We ran r²SCAN on LaMgZn₂(111) surface (Fm3̄m) (a half layer of Zn termination above La and, on the other side, a half layer of Zn termination above Mg) and found that its mean surface energy γ is 1.07 J m-2 and its average tensile surface stress (τ11 + τ22)/2 is 1.2 N/m. When La₃Co₂B₂N₃(101) surface (I4/mmm) (Co termination above B and, on the other side, La termination above N and La) is calculated with r²SCAN, the mean surface energy γ is 1.86 J m-2 and the average tensile surface stress (τ11 + τ22)/2 is 0.5 N/m. When MoAl₄(010) surface (Cm) (Al termination above 2 Al and, on the other side, Mo termination above Al) is calculated with r²SCAN, the mean surface energy γ is 1.60 J m-2 and the average tensile surface stress (τ11 + τ22)/2 is 1.6 N/m. We ran r2SCAN+rVV10 on Y₅BiTe₅(001) surface (C2/m) (Te termination above YTe and, on the other side, YTe termination above YTe and YBi) and found that its mean surface energy γ is 0.78 J m-2 and its average tensile surface stress (τ11 + τ22)/2 is 0.5 N/m.